Ta10NiPt (C2/m) / EAM (force field) (remark: doubtful: the cell and its end members may not have kept one structure) / energy of mixing from Ta5Pt and Ta5Ni in the Cmmm structure 1.268 meV/atom